Calculated properties

Calculations on an ordered monolayer of the thiol C6H6S (R-SH → RS* + ½ H2, R = phenyl) on pristine TiN(100) (4.48 molecules/nm², 2 per cell) with rev-vdW-DF2 yield a mean count of surface attachment bonds of 2 per molecule and an average distance from the adsorbate's S to the surface Ti atoms it is bonded to of 2.61 Å. Calculations on an ordered monolayer of the thiol C2H6S (R-SH → RS* + ½ H2, R = ethyl) on bare Cu(111) (4.55 molecules per nm², 1 per cell) with rev-vdW-DF2 (remark: without the metal adatoms that real thiolates bind) yield a mean count of surface attachment bonds of 3 per molecule and an average distance from the adsorbate's S to the surface Cu atoms it is bonded to of 2.42 Å.